Computed values

[GGA-PBE] HfZr2GeO8 (Pmm2): crystal density = 6.880 g/cm³, mean NN distance = 2.018 angstrom, unit cell dimension a = 3.541 angstrom, b = 3.560 angstrom, unit-cell edge length c = 10.75 angstrom, average Ge-site bond length (4 nearest neighbors) = 1.979 angstrom
[GGA-PBEsol] Cs2LiTe3 (#63): crystal density = 4.026 g/cm³, mean NN distance = 3.152 angstrom, unit cell dimension a = 15.90 angstrom, b = 11.09 angstrom, unit-cell edge length c = 6.135 angstrom, average Cs-site bond length (6 nearest neighbors) = 3.810 angstrom
[r²SCAN] Ca3Cd8 (#229): crystal density = 6.050 g/cm³, mean NN distance = 3.033 angstrom, unit cell dimension a = 10.38 angstrom, average distance from the Cd site to the atoms in its nearest-neighbour shell = 3.159 angstrom
[GGA-PBEsol] YGa2AlN4 (#6): crystal density = 5.132 g/cm³, mean NN distance = 1.941 angstrom, unit cell dimension a = 5.252 angstrom, b = 3.305 angstrom, unit-cell edge length c = 5.805 angstrom, conventional-cell β = 90.17 deg
[GGA-PBEsol] TlCrTe2 (#123): crystal density = 8.293 g/cm³, mean NN distance = 3.232 angstrom, unit cell dimension a = 5.520 angstrom, unit-cell edge length c = 3.361 angstrom, average Cr-site bond length (10 nearest neighbors) = 3.258 angstrom
[GGA-PBEsol] simple cubic Bi: crystal density = 10.37 g/cm³, mean NN distance = 3.223 angstrom, unit cell dimension a = 3.223 angstrom, average Bi-site bond length (6 nearest neighbors) = 3.223 angstrom [observed: Bi (R-3m): density = 9747 kg/m³, or 9.747 g/cm³]
[r²SCAN] CuBiF4 (R-3m): crystal density = 6.869 g/cm³, mean NN distance = 2.295 angstrom, unit cell dimension a = 4.052 angstrom, unit-cell edge length c = 17.78 angstrom, average Bi-site bond length (8 nearest neighbors) = 2.372 angstrom
[GGA-PBE] SrCaCu2S4 (#123): crystal density = 3.737 g/cm³, mean NN distance = 2.509 angstrom, unit cell dimension a = 4.658 angstrom, unit-cell edge length c = 7.845 angstrom, average S-site bond length (2 nearest neighbors) = 2.330 angstrom
[GGA-PBE] Au2InSb (#11): crystal density = 11.32 g/cm³, mean NN distance = 2.838 angstrom, unit cell dimension a = 5.654 angstrom, b = 5.771 angstrom, unit-cell edge length c = 5.753 angstrom, conventional-cell β = 99.86 deg
[GGA-PBEsol] Ga3AlN4 (#156): crystal density = 5.440 g/cm³, mean NN distance = 1.925 angstrom, unit cell dimension a = 3.165 angstrom, unit-cell edge length c = 10.28 angstrom, average Ga-site bond length (4 nearest neighbors) = 1.943 angstrom
[GGA-PBEsol] ZrNF (#216), -1% uniaxial strain along [001]: crystal density = 6.066 g/cm³, mean NN distance = 2.227 angstrom, minimum first-shell distance around F = 2.227 angstrom, longest F bond length in the first coordination shell = 2.227 angstrom, strain averaged over the two transverse directions = 0.194 %
[GGA-PBEsol] Ti3In (#221): crystal density = 6.195 g/cm³, mean NN distance = 2.904 angstrom, unit cell dimension a = 4.107 angstrom, average Ti-site bond length (12 nearest neighbors) = 2.904 angstrom
[PBE+D3(BJ)] NbWMo2S8 (#187): crystal density = 5.706 g/cm³, mean NN distance = 2.417 angstrom, unit cell dimension a = 3.186 angstrom, unit-cell edge length c = 24.00 angstrom, average Nb-site bond length (6 nearest neighbors) = 2.441 angstrom
[GGA-PBE] HgCd3S3Se (#156): crystal density = 5.435 g/cm³, mean NN distance = 2.592 angstrom, unit cell dimension a = 4.253 angstrom, unit-cell edge length c = 13.90 angstrom, average Cd-site bond length (4 nearest neighbors) = 2.593 angstrom
[GGA-PBE] Ba2PbP2 (#115): crystal density = 5.312 g/cm³, mean NN distance = 3.152 angstrom, unit cell dimension a = 4.634 angstrom, unit-cell edge length c = 7.915 angstrom, average Ba-site bond length (5 nearest neighbors) = 3.326 angstrom
[GGA-PBE] wurtzite AlN (#186): crystal density = 3.201 g/cm³, mean NN distance = 1.902 angstrom, unit cell dimension a = 3.129 angstrom, unit-cell edge length c = 5.016 angstrom, average Al-site bond length (4 nearest neighbors) = 1.905 angstrom [observed: density = 3.26 g/cm³ (hexagonal, theoretical), a = 3.11, c = 4.979 Å (hexagonal)]
[GGA-PBEsol] TaTiSi2 (Pmmm): crystal density = 7.989 g/cm³, mean NN distance = 2.581 angstrom, unit cell dimension a = 3.545 angstrom, b = 3.751 angstrom, unit-cell edge length c = 4.455 angstrom, average Ta-site bond length (12 nearest neighbors) = 2.780 angstrom
[GGA-PBEsol] pyrite PtP2: crystal density = 9.242 g/cm³, mean NN distance = 2.255 angstrom, unit cell dimension a = 5.695 angstrom, average P-site bond length (4 nearest neighbors) = 2.339 angstrom [observed: density = 9.01 g/cm³, a = 5.696 Å (pyrite type)]
[GGA-PBEsol] Hf2CoCu (P4/mmm): crystal density = 12.75 g/cm³, mean NN distance = 2.727 angstrom, unit cell dimension a = 4.465 angstrom, unit-cell edge length c = 3.131 angstrom, average Hf-site bond length (8 nearest neighbors) = 2.727 angstrom
[GGA-PBEsol] Pb2CdH6 (#139): crystal density = 8.119 g/cm³, mean NN distance = 2.090 angstrom, unit cell dimension a = 4.222 angstrom
[GGA-PBE] FeCu2PtNi4 (P4mm): crystal density = 10.65 g/cm³, mean NN distance = 2.513 angstrom, unit cell dimension a = 3.624 angstrom, unit-cell edge length c = 7.276 angstrom, average Cu-site bond length (12 nearest neighbors) = 2.591 angstrom
[GGA-PBEsol] Cd2Cu3S3Se2 (#160): crystal density = 5.288 g/cm³, mean NN distance = 2.341 angstrom, unit cell dimension a = 3.881 angstrom, unit-cell edge length c = 48.36 angstrom, average Cu-site bond length (4 nearest neighbors) = 2.326 angstrom
[GGA-PBEsol] Mo2Ir2NiSi4 (#156): crystal density = 9.070 g/cm³, mean NN distance = 2.389 angstrom, unit cell dimension a = 3.887 angstrom, unit-cell edge length c = 10.46 angstrom, average Ir-site bond length (8 nearest neighbors) = 2.485 angstrom
[GGA-PBE] Al (Fm-3m): crystal density = 2.726 g/cm³, mean NN distance = 2.854 angstrom, unit cell dimension a = 4.036 angstrom, average Al-site bond length (12 nearest neighbors) = 2.854 angstrom [observed: density = 2.7 g/cm³ (fcc), a = 4.05 Å]
[GGA-PBEsol] rocksalt KBr (#225): crystal density = 2.806 g/cm³, mean NN distance = 3.278 angstrom, unit cell dimension a = 6.556 angstrom, average K-site bond length (6 nearest neighbors) = 3.278 angstrom [observed: density = 2.75 g/cm³ (NaCl type, 293 K, X-ray), a = 6.598 Å (fcc, 298 K)]
[GGA-PBE] LuAg2MnO4 (#12): crystal density = 7.479 g/cm³, mean NN distance = 2.050 angstrom, unit cell dimension a = 12.59 angstrom, b = 3.306 angstrom, unit-cell edge length c = 5.479 angstrom, conventional-cell β = 97.26 deg
[GGA-PBEsol] SrCaMn2O5 (#47): crystal density = 4.976 g/cm³, mean NN distance = 2.031 angstrom, unit cell dimension a = 3.652 angstrom, b = 5.381 angstrom, unit-cell edge length c = 5.392 angstrom, average distance from the Mn site to the atoms in its nearest-neighbour shell = 1.889 angstrom
[GGA-PBE] SrMnO3 (#194): crystal density = 4.955 g/cm³, mean NN distance = 2.079 angstrom, unit cell dimension a = 5.493 angstrom, unit-cell edge length c = 4.887 angstrom, average Sr-site bond length (12 nearest neighbors) = 2.863 angstrom
[GGA-PBEsol] cubic SnP: crystal density = 5.929 g/cm³, mean NN distance = 2.757 angstrom, unit cell dimension a = 5.515 angstrom, average P-site bond length (6 nearest neighbors) = 2.757 angstrom [observed: density = 5.86 g/cm³ (NaCl type, high-pressure phase quenched to ambient, powder X-ray diffraction), a = 5.536 Å (NaCl type, high-pressure phase quenched to ambient, powder X-ray diffraction)]
[GGA-PBE] NiIn4 (I4/mmm): crystal density = 7.646 g/cm³, mean NN distance = 2.940 angstrom, unit cell dimension a = 3.206 angstrom, unit-cell edge length c = 21.89 angstrom, average Ni-site bond length (8 nearest neighbors) = 2.762 angstrom
[GGA-PBEsol] Sn3Si3P8 (#174): crystal density = 3.318 g/cm³, mean NN distance = 2.331 angstrom, unit cell dimension a = 10.15 angstrom, unit-cell edge length c = 3.859 angstrom, average Sn-site bond length (4 nearest neighbors) = 2.521 angstrom
[GGA-PBEsol] BaPbHf2O6 (#6): crystal density = 9.317 g/cm³, mean NN distance = 2.162 angstrom, unit cell dimension a = 4.139 angstrom, b = 5.849 angstrom, unit-cell edge length c = 5.871 angstrom, conventional-cell β = 90.34 deg